Computed values

crystal, system, functional, remark, ionisation energy (vertical) [eV], adiabatic ionization potential [eV]
gaseous Si(NEt2)(OMe)3, name: (diethylamino)trimethoxysilane, ωB97M-V//ωB97X-D3(BJ), not checked against measurements, 8.25, 7.54